Computed values

InGa4Sb5 [Imm2] by DFT (r2SCAN) (remark: doubtful) → refractive index n (λ = 589 nm) 4.105, extinction coefficient at 589 nm 1.634